First-principles data

With r²SCAN on HSE06 geometries, we obtain for Pt on Si's site next to S on Si's site in diamond cubic Si [Fd-3m] (charge 0, spin 1, about C3v symmetry, nucleus: Si with 4 Si at 2.35 to 2.36 Å, 6.05 Å from the atom with the most spin, mean of 3 alike) (remark: the ground state is unsure; sensitive to the k-mesh; rough, as it's sensitive to the k-mesh; the isotropic part lacks core polarization) a Si-29 contact hyperfine constant of -5.61 MHz and a ²⁹Si dipolar hyperfine coupling T (A∥ = a_iso + 2T) of -0.96 MHz.
With r²SCAN on HSE06 geometries, we obtain for vanadium substituting for silicon next to the hydrogen interstitial in 4H-silicon carbide (4H polytype, charge 0, spin 1, on the quasi-cubic site of Si, about Cs symmetry, nucleus: Si with 4 C at 1.84 to 1.89 Å, 3.12 Å from the atom with the most spin, mean of 2 alike) (remark: the isotropic part lacks core polarization) a Si-29 contact hyperfine constant of -7.58 MHz and a ²⁹Si dipolar hyperfine coupling T (A∥ = a_iso + 2T) of -0.63 MHz.